Crystal; Symmetry; System; Theory; Remark; Volume [Å³ per atom]
Pb2SnSe2Te; P3m1; -; DFT-LDA; -; 28.3
CsKPdCl4; Pmmm; -; r2SCAN meta-GGA; -; 33.4
MnAgZnIn; P4mm; -; DFT (PBEsol); doubtful: it relaxed to a cell whose proportions differ from the given one's by over 8%; 15.9
SbCrO3; R3c; -; CHGNet 0.3.0 (machine-learned potential); -; 12.8
GaBAsSb; Pmm2; -; r2SCAN-L; -; 20.7
Fe2Al; P-3m1; -; HSEsol; -; 12.4
IrAsO4; I41md; -; r2SCAN meta-GGA; -; 10.3
Al3NPAs; Imm2; ε_biax = -3% in the (001) plane; revTPSS; -; 16.8